Calculated properties

At the DFT-r2SCAN level, a S substitutional on O (4-fold site) in lead(IV) oxide (Pnma, No. 62) (12.5% S substitution) (remark: doubtful: the average over energy may be far from the value at the Fermi level itself, and can even change the other way) shows a D(E) averaged from about 0.4 eV below to about 0.4 eV above EF of 0.119 states/eV per atom.

According to DFT-HSE06, a Sn substitutional on Al in tantalum aluminum silicide Ta5AlSi2 (Fmmm, No. 69) (1 of 4 replaced) has a D(E) averaged from about 0.4 eV below to about 0.4 eV above EF of 0.226 states/eV per atom.

At the DFT-PBEsol level, Fe substituting for Ni in La2YNi (P4mm) (1 in 8) shows a D(E) averaged from about 0.4 eV below to about 0.4 eV above EF of 1.253 states/eV per atom.

At the DFT-r2SCAN level, a vanadium substitutional on Nb in Mg-Nb-Rh compound Mg4NbRh5 (P4/mmm, No. 123) (1 of 4 replaced) shows a D(E) averaged from about 0.4 eV below to about 0.4 eV above EF of 0.516 states/eV per atom, a spin polarisation in the vicinity of the Fermi level of 9.28 %, a total spin magnetic moment of the cell of 2.083 μB and a highest spin magnetic moment among all atomic sites of 1.764 μB.